tetragonal Dy1 Nb1 O4 (I4_1/a) by HSE06 with spin-orbit coupling where it matters, at 300 K (remark: without spin-orbit coupling) → density-of-states mass of the electrons in HSE06 8.99 mₑ
scheelite-type BiAsO4 by HSE06 with spin-orbit coupling where it matters, at 300 K → density-of-states mass of the electrons in HSE06 1.82 mₑ